Simulation summary

Compound, Space group, Theory, Result
monoclinic C16H6Cl2N4, "P21/c, No. 14", hybrid DFT (HSE06), calculated VBM–CBM gap 2.17 eV
monoclinic Os3PbBa2O12, "Cm, No. 8", hybrid DFT (HSE06), magnitude of the largest Os magnetic moment within atomic spheres 0.73 μB; magnitude of the largest O magnetic moment within atomic spheres 0.13 μB
FePt6Cu5, Immm, DFT (r2SCAN), total magnetic moment per atom 0.39 μB/atom
triclinic CoCaC, "P-1, No. 2", DFT (r2SCAN), 3d-projected local density of states at the Fermi level per eV per calcium atom 0.28; 3d-projected local density of states at the Fermi level per eV per cobalt atom 0.84; 2p-projected local density of states at the Fermi level per eV per carbon atom 0.35
triclinic C10H11BrN4, "P-1, No. 2", r²SCAN+rVV10, distance between the nearest carbon and hydrogen atoms 1.08 angstrom; closest N–N contact distance 1.31 angstrom; distance between the nearest carbon and nitrogen atoms 1.33 angstrom; distance between the nearest carbon and bromine atoms 1.98 angstrom
W2NiB2, Immm, DFT (r2SCAN), average Bader charge of W 0.91 e; average Bader charge of Ni -0.28 e; average Bader charge of B -0.77 e
monoclinic ordered ScHf0.5Zr0.5N2, "P2/m, No. 10", DFT (r2SCAN), Fermi-level DOS including spin-orbit effects 0.23 per eV per atom; cohesive energy with SOC 6.95 eV/atom
tetragonal Fe2MnV, "P4/mmm, No. 123", DFT (r2SCAN), optical absorption per unit volume of a small spherical particle in water between 400 and 700 nm 11 μm²/μm³; optical absorption per unit volume of a small spherical particle in water between 700 and 1350 nm 4.2 μm²/μm³
orthorhombic NpCuTlSe3, "Cmcm, No. 63", r²SCAN+rVV10, ΔE to next VB (same spin) 0.04 eV
tetragonal Pt4La2GeAs3, "P-4m2, No. 115", DFT (r2SCAN), lanthanum electric field gradient (Vzz) 1.69 ×10²¹ V/m²; η of the EFG at La 0.57; magnitude of the La quadrupole coupling constant 8.40 MHz; highest nuclear quadrupole resonance frequency of lanthanum 1.74 MHz; germanium electric field gradient (Vzz) -7.70 ×10²¹ V/m²; η of the EFG at Ge 0.00
monoclinic MnCoO4, "P2/m, No. 10", hybrid DFT (HSE06), magnitude of the largest Mn magnetic moment within atomic spheres 2.68 μB; magnitude of the largest Co magnetic moment within atomic spheres 1.11 μB
triclinic CoZnO3, "P-1, No. 2", r²SCAN+U, electron mass 14° off the [1−10] direction 1.7 m₀; conduction-band effective mass 16° off the ac-plane normal 5.1 m₀; electron effective mass me* at 11° from c 7.7 m₀
monoclinic Cr2Fe3Si3O12, "Cc, No. 9", r²SCAN+U, ΔE to next VB (same spin) 0.00 eV; energy separation between the spin-up and spin-down valence-band maxima 0.22 eV
rhombohedral PbBa2B6O12, "R-3, No. 148", DFT (r2SCAN), electron band mass 1.40 m₀
monoclinic Ga2AuMg8, "C2/m, No. 12", DFT (r2SCAN), "lightness (L*) 90; a* -1; CIELAB b* (+ yellow, − blue) -1; C*ab 1"
cubic AlZnCuY, "F-43m, No. 216", DFT (r2SCAN), unscreened Drude plasma frequency ħω_p 5.95 eV; energy of the lowest-lying plasmon 14.28 eV; interband threshold energy Eib 0.50 eV; solar-weighted absorptance of an optically thick sample 43 %; visible transmittance T_vis at a film thickness of 10 nm 17 %; mean imaginary dielectric constant ε₂ due to interband transitions at wavelengths of 800 to 2500 nm 7.2